According to DFT-PBEsol, the (101) surface of FeGe2 (I4/mcm) (5.6 Å film) (remark: not the ground state) has a workfunction of 4.49 eV.